Q: What does r2SCAN+U+rVV10 give for YCrF₆ (C2/m, no. 12)?
A: The magnetic moment is 0.38 μ_B/atom.

Q: What does DFT (r2SCAN) give for Ba₃Mg₄Ga₄ (Immm, no. 71)?
A: The magnetic moment is 0.04 μ_B/atom.

Q: What does DFT (r2SCAN) give for Ni₂FeS₄ (Fd3̄m, no. 227)?
A: The magnetic moment is 0.26 μ_B/atom.

Q: What does DFT (r2SCAN) give for CeOs2B2 (Fddd)?
A: The magnetic moment is 0.09 μ_B/atom.

Q: What does r2SCAN+U give for AgCd₂PuO₆ (R3, no. 146)?
A: The magnetic moment is 0.00 μ_B/atom.

Q: What does r2SCAN+rVV10 give for CH₆O₈P₂Pu (P2₁/c, no. 14)?
A: The magnetic moment is 0.22 μ_B/atom.

Q: What does DFT (r2SCAN) give for Cu₃O₂(PO₄) (Cmc2₁, no. 36)?
A: The magnetic moment is 0.00 μ_B/atom.

Q: What does DFT (r2SCAN) give for Zr2Co3Sn2 (R3m)?
A: The magnetic moment is 0.00 μ_B/atom.